Computed values

DFT-r2SCAN gives CuIr2O5 [Cmmm] a magnetic moment of 0.00 μB/atom.
DFT-r2SCAN gives α-PbO2-type SiO2 a magnetic moment of 0.00 μB/atom.